## rhombohedral Hf2Ta5NbC8 (hafnium tantalum niobium carbide) in R3m, Zr at the Hf position (Zr_{Hf}) (site 2 of 2), x_Zr = 16.7%
DFT-PBEsol results
electronic DOS in a window of about ±0.4 eV centered on the Fermi energy: 0.289 states/eV per atom

## trigonal Co11Pd3 intermetallic in P3m1
hybrid DFT (HSE06) results
electronic DOS in a window of about ±0.4 eV centered on the Fermi energy: 0.278 states/eV per atom
DOS spin polarization near E_F: -21.02 %
largest local spin magnetic moment μ_spin: 2.344 μB

## rhombohedral Cu6PtPdCd2Mg2 in R3m
DFT (r2SCAN) results
electronic DOS in a window of about ±0.4 eV centered on the Fermi energy: 0.292 states/eV per atom
mixing enthalpy with respect to R-3m Mg4PdPtCu6 and R-3m Cd4PdPtCu6: -13.10 meV atom⁻¹

## tetragonal Fr2CuF5 (francium copper fluoride) in P4/mmm, neutral missing Fr atom (v_{Fr}), calculated in a cell of 32 atoms
hybrid DFT (HSE06) results
electronic DOS in a window of about ±0.4 eV centered on the Fermi energy: 0.180 states/eV per atom
DOS spin polarization near E_F: 96.68 %
total spin magnetic moment of the cell: 7 μB
largest local spin magnetic moment μ_spin: 1.214 μB